1. amorphous InGaZnO4 of low density (5.24 g/cm³), O atom (bonded to 2 In and 1 Ga; 3.70 Å from the defect) at interstitial H (charge +1; as a hydroxyl; nearest metals Ga at 2.4 Å, Zn at 2.4 Å, In at 3.1 Å, Ga at 3.3 Å and Ga at 3.3 Å): HSE06 on r²SCAN geometries (remark: such values missed their lab check; a learned potential made the glass) nuclear quadrupole coupling constant C_Q of ¹⁷O 5.20 MHz